Computed values

Ca2LaAlO (space group P4/mmm) / r2SCAN meta-GGA / real part of the relative permittivity at 633 nm 3.3 / ε2 at 633 nm 16